Calculated properties

Within the Boltzmann equation for a metal (r2SCAN, scaled by Ziman's formula, with PBEsol's spin-orbit correction), hexagonal Zr₂Sc₃Sb₃ (P6₃/mcm, hexagonal) is found to have a phonon-limited resistivity at 77 K from the Ziman formula (r2SCAN, including any spin-orbit correction) of 4.57 μΩ·cm.
HfTiC2 (R-3m) was studied in the Boltzmann equation for a metal (r2SCAN, scaled by Ziman's formula, with PBEsol's spin-orbit correction), where its phonon-limited resistivity at 77 K from the Ziman formula (r2SCAN, including any spin-orbit correction) equals 0.83 μΩ·cm.
Within the Boltzmann equation for a metal (r2SCAN, scaled by Ziman's formula, with PBEsol's spin-orbit correction), hexagonal BeHfSi (P6₃/mmc, hexagonal) is found to have a phonon-limited resistivity at 77 K from the Ziman formula (r2SCAN, including any spin-orbit correction) of 2.27 μΩ·cm.
Within the Boltzmann equation for a metal (r2SCAN, scaled by Ziman's formula, with PBEsol's spin-orbit correction), rhombohedral ordered Hf₀.₇₅Ti₀.₂₅N (R3̄m, rhombohedral) is found to have a phonon-limited resistivity at 77 K from the Ziman formula (r2SCAN, including any spin-orbit correction) of 2.97 μΩ·cm.
orthorhombic W₅Ta₆Ti (Immm, orthorhombic) was studied in the Boltzmann equation for a metal (r2SCAN, scaled by Ziman's formula, with PBEsol's spin-orbit correction), where its phonon-limited resistivity at 77 K from the Ziman formula (r2SCAN, including any spin-orbit correction) equals 2.31 μΩ·cm.
Within the Boltzmann equation for a metal (r2SCAN, scaled by Ziman's formula, with PBEsol's spin-orbit correction), cubic PtNiSc₂ (Fm3̄m, cubic) (spin-orbit: if heavy) is found to have a phonon-limited resistivity at 77 K from the Ziman formula (r2SCAN, including any spin-orbit correction) of 3.68 μΩ·cm.
Hf2AlSi (Amm2) was studied in the Boltzmann equation for a metal (r2SCAN, scaled by Ziman's formula, with PBEsol's spin-orbit correction), where its phonon-limited resistivity at 77 K from the Ziman formula (r2SCAN, including any spin-orbit correction) equals 3.18 μΩ·cm.
Pt4Au5 (I4/mmm) was studied in the Boltzmann equation for a metal (r2SCAN, scaled by Ziman's formula, with PBEsol's spin-orbit correction), where its phonon-limited resistivity at 77 K from the Ziman formula (r2SCAN, including any spin-orbit correction) equals 1.61 μΩ·cm.